First-principles data

| Crystal | Case | Theory | Remark | Result |
|---|---|---|---|---|
| luzonite Ga3AlAs4 | substitutional Mo on the Al site, chemically ordered alloy | HSE06 | - | q_max (stable charge states) 1 e; minimum stable charge state -1 e |
| reaction Ru(Me-amd)2(CO)2* → Ru(Me-amd)(CO)2* + Me-amd* on Ru(10-15) precovered with 5.9 Al per nm² | 1.69 nm² cell, Me-amd: N,N'-dimethylacetamidinate | harmonic transition-state theory on r2SCAN+rVV10//rev-vdW-DF2 | the same calculation in rev-vdW-DF2 missed its lab check on clean surfaces' barriers; DFT didn't follow the whole path; may be too fast, as any rise to the separated fragments isn't counted | 200 °C forward rate constant, log10(k/s⁻¹) 12.5; 300 °C forward rate constant, log10(k/s⁻¹) 12.6; 400 °C forward rate constant, log10(k/s⁻¹) 12.7; common logarithm of the reaction probability per molecule striking the surface from the gas at 300 °C 0.0 |